## gas-phase reaction Cu(iPr-amd)2 → Cu(iPr-amd) + iPr-amd, iPr-amd: N,N'-diisopropylacetamidinato
PBE0-D3(BJ) results
remark: not checked against measurements
BDE at 298 K: 275.6 kJ mol⁻¹
entropy change of the reaction at 298 K and 1 bar: 218 J/(mol K)

## gas-phase reaction Ir(allyl)(CO)2 → Ir(CO)2 + allyl
ωB97M(2)//PBE0-D3(BJ) results
remark: not checked against measurements; spin-orbit coupling is treated only roughly
BDE at 298 K: 361.9 kJ mol⁻¹

## gas-phase reaction GeBr → Ge + Br
ωB97M(2)//PBE0-D3(BJ) results
BDE at 298 K: 332.1 kJ mol⁻¹

## the gas-phase reaction InCl2(NCO) → InCl2 + NCO
ωB97M(2)//PBE0-D3(BJ) results
remark: not checked against measurements
BDE at 298 K: 348.3 kJ mol⁻¹

## the gas-phase reaction AlH2Me → AlH2 + Me
ωB97M-V//PBE0-D3(BJ) results
remark: not checked against measurements
BDE at 298 K: 354.3 kJ mol⁻¹
reaction Gibbs free energy at 298 K and 1 bar: 311 kJ mol⁻¹
reaction Gibbs free energy at 500 K and 1 bar: 280 kJ mol⁻¹
reaction Gibbs free energy at 700 K and 1 bar: 249 kJ mol⁻¹

## gas-phase reaction MoOCl3 → MoCl3 + O
CCSD(T)//PBE0-D3(BJ) results
remark: not checked against measurements
BDE at 298 K: 586.4 kJ mol⁻¹

## gas-phase reaction MoOCl4 → MoOCl3 + Cl
r²SCAN-D4//PBE0-D3(BJ) results
BDE at 298 K: 229.9 kJ mol⁻¹

## gas-phase reaction Mo(CO)5(PF3) → Mo(CO)4(PF3) + CO
r²SCAN-D4//PBE0-D3(BJ) results
remark: this method missed its lab check
BDE at 298 K: 174.7 kJ mol⁻¹